{"formula": "gaseous GaMe3(C2H4)", "case": "name: (ethylene)trimethylgallium", "xc": "ωB97X-D3(BJ)", "zero-point energy EZP [eV]": 4.384}
{"formula": "gas-phase reaction CHCOH → CHCO + H", "xc": "PBE0-D3(BJ)", "ΔHr(T = 298 K) [kJ mol⁻¹]": 276.0, "ΔrS(298 K, 1 bar) [J/(mol K)]": 114}
{"formula": "densified amorphous SiO2", "case": "reaction Si-O + H2O → Si-OH + H-O of one molecule with one Si-O bond, at one 1.62 Å bond picked as typical, with the attacked Si bonded to 4 O, and the leaving O to 2 Si at an angle of 137° to the bond", "xc": "rev-vdW-DF2 on r2SCAN+rVV10 geometries", "remark": "barely checked against measurements; the glass is a bond-switching model; other bonds change too; probably about 0.2 eV too low, to judge by coupled cluster on molecules; includes the molecule's move from another atom, where it may react more easily; the attacked bond doesn't fully break", "reaction barrier measured from the molecule's most stable state beside the bond [eV]": 1.94}
{"formula": "a-InGaZnO4 at a low density of 5.24 g/cm³", "case": "In atom (bonded to 5 O; 3.80 Å from the defect) at an O vacancy (charge +2; the missing O was bonded to 2 In and 2 Zn; nearest metals In at 2.4 Å, Zn at 2.4 Å, Zn at 2.5 Å, In at 2.7 Å and Ga at 3.4 Å)", "xc": "r²SCAN", "remark": "not checked against measurements; a learned potential made the glass; without the cell's charged background, about 0.2 eV higher per unit of positive charge; with the core hole its sign may differ", "initial-state ΔBE(In 1s) vs. the In mean in the defect-free film [eV]": 0.23, "initial-state In 1s core-level shift (CLS) from the same atom's binding energy in the pristine structure [eV]": 0.32}
{"formula": "parallel-stacked bilayer BN (Ab Bc registry)", "case": "anion sites in capitals, lowest plane first, at a biaxial strain of +1%", "xc": "rev-vdW-DF2 with spin-orbit coupling", "remark": "not checked against measurements", "average electrostatic potential at the top-layer atoms relative to the bottom-layer atoms [mV]": 136.0}
{"formula": "silicon", "case": "interstitial molybdenum (Mo_i), charge +1, spin 1/2, about C3v symmetry, nucleus: Si with 4 Si at 2.35 to 2.36 Å, 4.5 Å from the atom with the most spin, mean of 6 alike", "xc": "HSE06", "remark": "sensitive to the k-mesh; the isotropic part lacks core polarization", "²⁹Si principal hyperfine coupling constant (smallest in magnitude) [MHz]": 4.21, "²⁹Si hyperfine parameter A2 (principal values ordered by magnitude) [MHz]": 4.45, "largest-magnitude principal value of the ²⁹Si hyperfine tensor [MHz]": 5.29}
{"formula": "an extra Ti atom in amorphous Ta4N", "case": "relaxed from the largest voids, mean over sites", "xc": "PBEsol on r2SCAN geometries", "remark": "not checked against measurements; a learned potential made the glass", "dissolution energy relative to bulk Ti [eV]": -0.36}
{"formula": "hydroxylated m-ZrO2(-111) with 4.5 bridging OH/nm²", "case": "reaction [C4H11O3P]* + Ru(tmm)(CO)3 → [C4H11O3P]Ru(tmm)(CO)2* + CO (Ru(tmm)(CO)3 = tricarbonyl(trimethylenemethane)ruthenium) at a full inhibitor layer of butylphosphonic acid (bound by BuPO3H2 + OH* → PC4H10O3* + H2O; 4.5 per nm²), 1.33 nm² supercell", "xc": "ωB97M-V//r2SCAN+rVV10", "remark": "not checked against measurements; an unconfirmed saddle; the reference layer relaxed to a lower form", "apparent activation energy relative to the separated reactants [eV]": 1.12, "surface reaction barrier starting from the adsorbed state [eV]": 1.82}
{"formula": "4H-silicon carbide", "sg": "P6_3mc, no. 186", "case": "interstitial copper (Cu_i), polytype 4H, defect charge +1, excl. free-carrier scattering, directional avg.", "xc": "HSE06 (partly with r2SCAN force constants) + T-matrix and Boltzmann transport", "remark": "the same calculation in r2SCAN missed its lab check on dopants that give free carriers; the defect's scattering is probably a little low; from a small supercell, whose images affect the defect strongly", "κ_lat(300 K) at a defect concentration of 1×10¹⁷ cm⁻³ [W/(m K)]": 468, "lattice thermal conductivity (LTC) with 1 × 10^18 defects/cm^3 at room temperature [W/(m K)]": 441, "lattice thermal conductivity at room temperature for a defect concentration of 1 × 10¹⁹ cm⁻³ [W/(m K)]": 348, "300 K lattice thermal conductivity at a defect density of 1E20 cm-3 [W/(m K)]": 192}
{"formula": "amorphous In-Ga-Zn oxide (In:Ga:Zn = 4:1:1)", "case": "In atom (bonded to 6 O; 2.57 Å from the defect) at interstitial H (charge +1; as a hydroxyl; nearest metals In at 2.5 Å, In at 2.6 Å, In at 2.8 Å, Ga at 3.1 Å and In at 3.1 Å)", "xc": "r²SCAN", "remark": "such values missed their lab check, which had only other elements; a learned potential made the glass; the sign means little, as η is near 1", "¹¹⁵In NMR quadrupolar coupling parameter C_Q [MHz]": 239, "asymmetry parameter η of the electric field gradient tensor": 0.93}
{"formula": "gaseous ReH3", "case": "name: rhenium trihydride", "xc": "B2GP-PLYP-D3(BJ)//ωB97X-D3(BJ)", "remark": "a ground state's spin is unsure", "E(triplet) − E(quintet) [eV]": 0.10}
{"formula": "a-Si3N4 with 4.3 NH2/nm² and 4.3 NH/nm²", "case": "(cyclopentadienyl)tris(dimethylamido)hafnium adsorbed on a full inhibitor layer of CF3COOH (bound by CF3COOH + NH2* → C2O2F3* + NH3; 3.4 per nm²), 1.16 nm² supercell", "xc": "HSE06-D3(BJ)//r2SCAN+rVV10", "remark": "not checked against measurements; one patch of a glass that a learned potential made; the slab has a lower form", "ΔE_ads for the molecularly adsorbed state (negative = stable) [eV]": -0.59}
{"formula": "the gas-phase dissociative ionization e⁻ + InCl(PH3) → In(PH3) + Cl⁺ + 2 e⁻", "xc": "CCSD(T)//ωB97X-D3(BJ)", "remark": "not checked against measurements", "0 K thermochemical limit for the reaction [eV]": 17.38}
{"formula": "a-Ga2O3", "case": "H atom (neighbours Ga at 1.52 Å (which has 4 O); nearest O at 2.39 and 2.40 Å) at interstitial H (charge -1; as H on metal; nearest metals Ga at 1.5 Å, Ga at 2.9 Å, Ga at 2.9 Å, Ga at 3.0 Å and Ga at 3.3 Å)", "xc": "r²SCAN", "remark": "such values missed their lab check, which had only other elements; a learned potential made the glass; usually not the lowest form at this charge", "quadrupolar coupling C_Q(²H) [MHz]": 0.082, "asymmetry parameter η of the electric field gradient tensor": 0.04}
{"formula": "pair of neutral Sn and Ba atoms in vacuum", "case": "ΔE = E_pair − ΣE_atom, lowest electronic state identified", "xc": "scalar-relativistic ωB97M-V", "remark": "not checked against measurements", "potential energy of interaction with the atoms 2.4 Å apart [eV]": 0.892, "potential energy of interaction with the atoms 2.6 Å apart [eV]": -0.010, "potential energy of interaction with the atoms 2.8 Å apart [eV]": -0.657}
{"formula": "a free-standing (001) film of 6 cation layers cut from polar orthorhombic (Pca21) HfO2", "case": "polar axis c, 1×2 cell, with 2 × (OH⁻ added on the positive face and H⁺ added on the negative face), doped with 2 Sm for Hf and 1 O vacancy per 52 Å² cell, dopants in the outermost cation layer at the polarization's negative face", "xc": "PBEsol on r2SCAN+rVV10 geometries", "remark": "not checked against measurements; sensitive to the arrangement of H", "vacuum-level step change ΔΔE_vac (doped minus undoped, positive minus negative side of the polarisation) [eV]": 0.27}